First-principles data

A surface O atom (bonded to Si, and to Si of the adsorbate; level with the adsorbate-free surface's top heavy atom) beside the adsorbed product of the step O-Si(SiCl3)Cl2* + NH3 → O-Si(SiCl3)Cl(NH2)* + HCl (earlier: Si2Cl6 binds at O-H and loses Cl as HCl; SiCl3 = trichlorosilyl) on low-cristobalite SiO₂ (101) facet terminated by single silanols at 4.9/nm² (surface coverage 0.61 nm⁻²) was studied in r²SCAN+rVV10 (remark: the product may have lower forms), where its O-Si bond distance equals 1.61 angstrom and its substrate–adsorbate bond distance d(O–Si) equals 1.60 angstrom.